Computed values

Compound & Symmetry & System & Method & Remark & Result \\
\hline
initially bare rutile TiO2(110), after replacing 3.5 O per nm² by S & - & 1.15 nm² cell & r2SCAN+rVV10 & sensitive to the slab's thickness & pre-modification mean Bader charge of surface Ti that becomes bonded to 1 added S 2.33 e; mean Bader charge of surface Ti bonded to 1 added S, after modification 2.25 e; avg. Ti-O back bond length, surface before modification, intact bonds, surface Ti with 1 added S 1.965 Å; avg. Ti-O back bond length, modified surface, intact bonds, surface Ti with 1 added S 1.934 Å \\
amorphous InGaZnO$_{4}$ with a surface OH density of 6.9 nm⁻² & - & reaction O-H* + W(NtBu)2(NMe2)2 → O-W(NtBu)2(NMe2)* + HNMe2 (first ligand exchange), periodic cell with a 1.16 nm² cross section & r2SCAN+rVV10 & crowded by its periodic images; one patch of a glass that a learned potential made & ZPE correction to the activation energy relative to the adsorbed state -0.06 eV; ΔZPE‡ relative to the separated reactants -0.07 eV \\
amorphous SiO2 with 1.4 free OH per nm² & - & reaction Si(OiPr)* + iPrOH(g) → Si(OiPr)2* + H* (on O) at a top Si atom (originally bonded to 4 O), 1.45 nm² cell & ωB97M-V//r2SCAN+rVV10 & not checked against measurements; a state may be metastable; another Si also takes a fifth neighbour, which the equation doesn't show; one patch of a glass that a learned potential made; the site is in a strained three-membered ring; the surface is metastable, as it has a lower form & reaction energy for uptake of the ligand -0.88 eV \\
amorphous Al$_{3}$O$_{3}$N network & - & reaction Al-N + NH3 → Al-NH2 + H-N of one molecule with one Al-N bond, single typical site, bond length 2.04 Å, target Al coordination: 4 O and 1 N, leaving N coordination: 4 Al, angles to the bond at N: 108°, 117°, 124° & rev-vdW-DF2 on r2SCAN+rVV10 geometries & the same calculation in r2SCAN+rVV10 missed its lab check on reaction energies; a learned potential made the glass; other bonds change too; the search is unsure in glasses with a metal; the molecule splits at another bond first & E(product) − E(empty glass) − E(free molecule) 2.02 eV \\
oxygen monovacancy in the near-interface region of nitrogen-incorporated SiO$_{2}$ on the 4H-SiC polar faces & - & 5.6 Å into the amorphous SiO2 from interface 1, the Si face, (0001), of 4H-SiC against nitrided SiO2, total charge 0, reaction: Si-Si + HF → Si-F + H-Si & r2SCAN & one path at one site in one model; may include a change elsewhere in the stack; not checked against measurements & ΔE$_{rxn}$ -2.67 eV \\
amorphous InGaO_x (In/Ga = 2/1) & - & In atom (bonded to 6 O; 3.51 Å from the defect) at an O vacancy (charge +2; the missing O was bonded to 2 In and 1 Ga; nearest metals In at 2.2 Å, In at 2.2 Å, Ga at 2.9 Å, In at 3.1 Å and Ga at 3.2 Å) & LAK on r2SCAN geometries & such values missed their lab check, which had only other elements; a learned potential made the glass & quadrupole coupling constant C_Q of ¹¹⁵In 149 MHz \\
a shorted capacitor of polar (Pca21) ZrO2 (001) between W(110) electrodes & - & 8 cation planes thick, bcc W strained to fit the film, abrupt single-domain model, polarization counted from cubic fluorite, with 1/2 O removed and 1/2 F added for each outermost cation at its top interface, polarized away from the top interface & LDA on r2SCAN+rVV10 geometries & the same calculation in HSE06 missed its lab check & E$_{C}$ − E$_{F}$ at the interface that the polarisation points away from 1.10 eV; conduction-band offset from the electrode Fermi level (P toward the interface) 1.58 eV; hole injection barrier at the electrode from which the polarization points away 2.71 eV; φ$_{Bp}$ at the interface where P points from the film into the electrode 2.23 eV \\
amorphous Hf$_{2}$Si$_{2}$O$_{5}$N$_{2}$ network & - & reaction Si-O + H2 → Si-H + H-O of one molecule with one Si-O bond, cleaving one typical 1.66 Å bond, attacked Si center with 2 O and 2 N ligands, leaving O linked to 1 Si and 2 Hf, angles to the bond at the leaving atom 92° and 97° & PBE0-D3(BJ) on r2SCAN+rVV10 geometries & the same calculation in r2SCAN+rVV10 missed its lab check on reaction energies; a learned potential made the glass; other bonds change too; the search is unsure in glasses with a metal & E(product) − E(empty glass) − E(free molecule) 1.84 eV \\
amorphous In-Ga-Zn oxide (In:Ga:Zn = 2:3:1) & - & O atom (neighbours Ga at 1.98 Å (which has 5 O), Zn at 2.04 Å (4 O), In at 2.09 Å (5 O), In at 2.21 Å (6 O)), defect-free, quenched sample 8, 1 eV broadening, energy scale calibrated to ZnO's measured peak & r2SCAN with a full core hole & not checked against measurements; a learned potential made the glass & absolute height of the 1st of 3 peaks in the oxygen K-edge absorption spectrum 0.81 Mb; O K-edge XAS intensity at the top of peak 2 of 3 (as a cross section) 1.15 Mb; O K-edge XANES intensity at the top of peak 3 of 3 (as a cross section) 0.34 Mb \\
amorphous GeSe$_{2}$ network & - & reaction Se-Se + H2S → Se-SH + H-Se of one molecule with one Se-Se bond, at one 2.34 Å bond picked for a low transition state, with the attacked Se bonded to 1 Se and 1 Ge, and the leaving Se to 1 Se and 1 Ge at an angle of 102° to the bond, in the product & r2SCAN+rVV10 & a learned potential made the glass & partial charge of the attacked selenium from Bader analysis -0.08 e; q$_{Bader}$(leaving Se) -0.21 e; partial charge (Bader) on the molecule's S -0.12 e; QTAIM charge of the transferred H atom -0.02 e \\
NH$_{3}$-promoted aqueous hydrolysis of the Si-Si bond of SiH(OH)$_{2}$-SiH$_{3}$ (Si cluster model) & - & associative pathway, 3 additional explicit waters, etchant concentration 1 mol/L & ωB97M-V/SMD//B3LYP-D4 & this method missed its lab check & G(product complex) − G(separated reactants) at 25 °C -103.1 kJ/mol \\
GeO2 on Ge(001) & - & O vacancy (charge 0; 0.1 Å into the amorphous GeO2 from the interface; nearest its centre are Ge at 1.4 Å, Ge at 1.5 Å and O at 2.2 Å) in a stack & PBEsol on HSE06 geometries & atoms' shifts narrowly missed their lab check; one small model of the interface & initial-state Ge 2p binding energy shift due to the defect, for a single atom 1.4 Å from the defect centre -0.02 eV; initial-state Ge 2p binding energy shift due to the defect, for a single atom 1.5 Å from the defect centre 0.12 eV; initial-state O 1s binding energy shift due to the defect, for a single atom 2.2 Å from the defect centre -0.13 eV; initial-state O 1s binding energy shift due to the defect, for a single atom 2.3 Å from the defect centre -0.01 eV; initial-state O 1s binding energy shift due to the defect, for a single atom 2.7 Å from the defect centre 0.01 eV; initial-state O 1s binding energy shift due to the defect, for a single atom 3.0 Å from the defect centre -0.17 eV \\
a-InGaZnO (In:Ga:Zn = 1:4:1) & - & Ga atom (bonded to 5 O at 1.86 to 2.12 Å), non-defective cell, melt-quench realization 7 & HSE06 on r2SCAN geometries & such values missed their lab check; a learned potential made the glass; the sign means little, as η is near 1 & nuclear quadrupole coupling constant C_Q of ⁷¹Ga -18.7 MHz \\
amorphous InZnO_x (In/Zn = 2/1) & - & O atom (bonded to 2 In and 2 Zn; 2.90 Å from the defect) at interstitial H (charge -1; as H on metal; nearest metals Zn at 1.7 Å, In at 2.1 Å, In at 3.0 Å, Zn at 3.3 Å and In at 3.9 Å) & LAK on r2SCAN geometries & such values missed their lab check; a learned potential made the glass; usually not the lowest form at this charge & ¹⁷O quadrupolar coupling constant C_Q 1.22 MHz \\
wurtzite GaN & P6$_{3}$mc & F$_\text{N}$–In$_\text{Ga}$ pair, charge +1, spin 1/2, about Cs symmetry, nucleus: Ga with 4 N at 1.93 to 1.95 Å, 3.26 Å from the atom with the most spin, mean of 2 alike & DD-PBE0 on HSE06 geometries & this charge is never the stable one & N↑ − N↓ in the atom's Voronoi cell 0.006 electrons \\
hydroxylated α-Al$_{2}$O$_{3}$(0001) with a bridging OH density of 15.3 nm⁻² & - & band of the symmetric C-H stretch of CH3 bonded to C (one mode per cell) at the reacting site after the step O-H* + Si(nPr)Cl3 → O-Si(nPr)Cl2* + HCl, lateral cell size 1.4 nm² & r2SCAN+rVV10 & not checked against measurements; the product may have lower forms & IR intensity per cell with the field normal to the surface 1.7 km/mol \\
diamond-cubic Ge & - & C$_\text{Ge}$–C$_\text{Ge}$ pair, total magnetic moment 0 μB for q = -2 and 1 μB for q = -3, metastable configuration at q = -2 & HSE06 & the pair isn't bound at some charges; such values missed their lab check & 0 K emission peak width (FWHM) for capture of a VBM hole by the -3 charge state 0.10 eV \\
hydrogen-terminated silicon (100)-(2×1) with one hydrogen atom at each end of every dimer & - & band of the C-C stretch of CH3 bonded to C (the highest in wavenumber of 3 such; 3 modes per cell) at the reacting site after the step Si-H* + Hf(NEt2)4 → Si-Hf(NEt2)3* + HNEt2, lateral cell size 1.2 nm² & r2SCAN+rVV10 & the product may have lower forms & average length of the bonds undergoing the stretching vibration 1.521 Å; Cartesian spring constant between the bonded atoms along the internuclear axis 18.2 eV/Å²; weight of the assigned motion in the band 51 % \\
N substituting for O near the a-Al$_{2}$O$_{3}$/a-In$_{3}$GaZn$_{2}$O$_{8}$ interface & - & 0.1 Å deep in the a-In$_{3}$GaZn$_{2}$O$_{8}$ layer measured from interface 1, bonded to 1 Al, 1 Ga and 1 In & r2SCAN & one site in one model; one charge is only metastable; the glass itself may hold the carrier; includes a wider rearrangement of the stack; an unsure charge correction; its depth differs with its charge; the same calculation in HSE06 missed its lab check & (+3/+2) charge transition level above the a-In$_{3}$GaZn$_{2}$O$_{8}$ VBM 1.47 eV \\
gas-phase oxidative addition Pt(acac)2 + CH4 → PtH(acac)2(CH3) & - & acac: acetylacetonate & ωB97X-D3(BJ) & - & C–H distance in the product (broken bond) 2.46 Å; Mayer's bond order for the ruptured carbon-hydrogen bond in the reaction product 0.03; Pt–C internuclear separation for the product's new bond 2.02 Å; Mayer bond order of the new Pt-C bond in the product 1.00; Pt–H internuclear separation for the product's new bond 1.53 Å; Mayer bond order of the new Pt-H bond in the product 0.92 \\
m-ZrO$_{2}$ & - & Ge$_\text{Zr}$–Si$_\text{Zr}$ pair, charge -2, C1 symmetry, local vibrational mode: the highest of 3 & PBEsol at r2SCAN's lattice & its lab check passed, but had no case like this; the structure may be metastable in r2SCAN & wave number within the harmonic approximation 894 cm-1 \\
gas-phase dissociative ionization e⁻ + As(NH2)(OtBu)2 → As(OtBu)2 + NH2⁺ + 2 e⁻ & - & - & ωB97M-V//ωB97X-D3(BJ) & not checked against measurements & thermochemical threshold at 0 K 14.20 eV \\
the aqueous cleavage of the Ge-O bond of Ge(OH)3-OSiH3 (a cluster model of SiGe's oxide) by OH⁻ & - & 2 further explicit waters, etchant at 1 mol/L, associative path & r2SCAN-D4/SMD//B3LYP-D4 & this method missed its lab check & maximum Gibbs energy rise from the reactants or any minimum to a later transition state at 25 °C 28.5 kJ/mol; log10 k (Eyring, per bond, k in s⁻¹, 25 °C, 1 M etchant) 7.8 \\
TaN & P$\bar{6}$2m & Al$_\text{i}$ center & r2SCAN & - & q$_{Bader}$(Al) 2.19 e; atomic magnetic moment of aluminum 0 μ_B; defect relaxation volume 15.7 Å^3; shortest aluminum-nitrogen distance 1.80 Å; shortest aluminum-tantalum distance 2.30 Å \\